DFT results

Formula & Case & Method & Remark & ¹⁷O quadrupole coupling constant (C_Q) [MHz] \\
\hline
low-density non-crystalline InGaZnO4 (mass density 5.53 g/cm³) & O atom (bonded to 1 In, 1 Ga and 2 Zn; 3.74 Å from the defect) at interstitial H (charge -1; as a hydroxyl; nearest metals Ga at 2.4 Å, Zn at 2.5 Å, Ga at 2.7 Å, In at 2.9 Å and Zn at 3.0 Å) & LAK on r2SCAN geometries & such values missed their lab check; a learned potential made the glass; metals trap two of the electrons, and in HSE06 such forms are almost never as stable as charge +1; includes a lasting rearrangement of the glass & -1.63 \\